Computed values

With r2SCAN+rVV10, we obtain for BiPd2Te2 (space group P63/mmc) an interband ε2 (0.5 eV) of 69, an interband ε2 (0.75 eV) of 72, an interband ε2 (1 eV) of 80, an interband ε2 (1.25 eV) of 32, an interband ε2 (1.5 eV) of 19 and an interband ε2 (2 eV) of 18. Calculations on ErNi4B (space group P6/mmm) with r²SCAN yield an interband ε2 (0.5 eV) of 80, an interband ε2 (0.75 eV) of 63, an interband ε2 (1 eV) of 46, an interband ε2 (1.25 eV) of 32, an interband ε2 (1.5 eV) of 28 and an interband ε2 (2 eV) of 26. Calculations on Pt2InGa (space group P21/m) with r²SCAN yield an interband ε2 (3 eV) of 11 and an interband ε2 (5 eV) of 8.0. Calculations on Sc3GeC (space group Pm-3m) with r²SCAN yield an interband ε2 (0.5 eV) of 0.00, an interband ε2 (0.75 eV) of 0.65, an interband ε2 (1 eV) of 5.0, an interband ε2 (1.25 eV) of 19, an interband ε2 (1.5 eV) of 22 and an interband ε2 (2 eV) of 15. With r²SCAN, we obtain for TaV6W5 (space group Immm) an interband ε2 (3 eV) of 21 and an interband ε2 (5 eV) of 24. With r²SCAN, we obtain for CuAu8Zn2 (space group C2/m) an interband ε2 (0.5 eV) of 110, an interband ε2 (0.75 eV) of 40, an interband ε2 (1 eV) of 21, an interband ε2 (1.25 eV) of 12, an interband ε2 (1.5 eV) of 6.6 and an interband ε2 (2 eV) of 4.1. Calculations on YRuRhSn (space group F-43m) with r²SCAN yield an interband ε2 (0.5 eV) of 42, an interband ε2 (0.75 eV) of 42, an interband ε2 (1 eV) of 35, an interband ε2 (1.25 eV) of 32, an interband ε2 (1.5 eV) of 28 and an interband ε2 (2 eV) of 15. Calculations on Pd5Si (space group C2/m) with r²SCAN yield an interband ε2 (3 eV) of 11 and an interband ε2 (5 eV) of 5.3. Calculations on YScRhZn (space group F-43m) with r²SCAN yield an interband ε2 (3 eV) of 8.5 and an interband ε2 (5 eV) of 9.1. With r²SCAN, we obtain for C14 ScRu2 an interband ε2 (0.5 eV) of 73, an interband ε2 (0.75 eV) of 65, an interband ε2 (1 eV) of 50, an interband ε2 (1.25 eV) of 46, an interband ε2 (1.5 eV) of 44 and an interband ε2 (2 eV) of 34. Calculations on D023 MgAg3 (space group I4/mmm) with r²SCAN yield an interband ε2 (3 eV) of 6.9 and an interband ε2 (5 eV) of 3.4. With r²SCAN, we obtain for LaScRuSi2 (space group I-4m2) an interband ε2 (0.5 eV) of 27, an interband ε2 (0.75 eV) of 20, an interband ε2 (1 eV) of 24, an interband ε2 (1.25 eV) of 24, an interband ε2 (1.5 eV) of 17 and an interband ε2 (2 eV) of 22. Calculations on Sc4AsTe4 (space group C2/m) with r2SCAN+rVV10 yield an interband ε2 (3 eV) of 9.0 and an interband ε2 (5 eV) of 7.3. With r²SCAN, we obtain for WPt6Cu5 (space group Cmmm) an interband ε2 (0.5 eV) of 66, an interband ε2 (0.75 eV) of 49, an interband ε2 (1 eV) of 44, an interband ε2 (1.25 eV) of 45, an interband ε2 (1.5 eV) of 42 and an interband ε2 (2 eV) of 34. Calculations on Sc2Pt6B (space group R-3m) with r²SCAN yield an interband ε2 (0.5 eV) of 27, an interband ε2 (0.75 eV) of 17, an interband ε2 (1 eV) of 20, an interband ε2 (1.25 eV) of 24, an interband ε2 (1.5 eV) of 29 and an interband ε2 (2 eV) of 32. Calculations on Pt2Ge3 (space group P63/mmc) with r²SCAN yield an interband ε2 (0.5 eV) of 50, an interband ε2 (0.75 eV) of 40, an interband ε2 (1 eV) of 36, an interband ε2 (1.25 eV) of 34, an interband ε2 (1.5 eV) of 30 and an interband ε2 (2 eV) of 25.